Simulation summary

## CaYRh in I4mm
r2SCAN+rVV10 results
L*: 76
CIE a*: 4
b* value: 10
C* value in CIELAB color space: 11